Computed values

## amorphous form of Ga₂O₃, Ga atom (neighbours O at 1.92, 1.92, 1.97 and 1.99 Å; nearest metal Ga at 2.95 Å; 1.7 Å from the defect) with the most spin in its sphere at an O vacancy (charge +1; the missing O was bonded to 3 Ga; nearest metals Ga at 1.7 Å, Ga at 1.9 Å, Ga at 2.0 Å, Ga at 3.1 Å and Ga at 3.4 Å)
HSE06 on r²SCAN geometries results
remark: not checked against measurements; a learned potential made the glass; this method's Ga and In couplings were 30 to 70% too small in two measured radicals; the isotropic part lacks core polarization; this form is never the stable one in HSE06
isotropic component of the ⁶⁹Ga hyperfine coupling tensor: 2041 MHz
smallest-magnitude principal value of the ⁶⁹Ga hyperfine tensor: 1990 MHz
⁶⁹Ga hyperfine principal value (intermediate in magnitude): 1991 MHz
principal ⁶⁹Ga HFCC (largest in magnitude): 2142 MHz

## amorphous InGaZnO4 (cooled at 3 K/ps), Ga atom (neighbours O at 1.81, 1.85 and 1.94 Å; nearest metal Zn at 2.99 Å; 1.82 Å from the defect) with the most spin in its sphere at an O vacancy (charge +1; the missing O was bonded to 1 In, 1 Ga and 2 Zn; nearest metals Ga at 1.8 Å, Zn at 2.1 Å, Zn at 2.5 Å, In at 2.6 Å and Ga at 3.5 Å)
LAK on r²SCAN geometries results
remark: not checked against measurements; a learned potential made the glass; it may ionize in a larger cell; the isotropic part lacks core polarization; this form is never the stable one in HSE06
isotropic component of the ⁶⁹Ga hyperfine coupling tensor: 1390 MHz
smallest-magnitude principal value of the ⁶⁹Ga hyperfine tensor: 1333 MHz
⁶⁹Ga hyperfine principal value (intermediate in magnitude): 1335 MHz
principal ⁶⁹Ga HFCC (largest in magnitude): 1501 MHz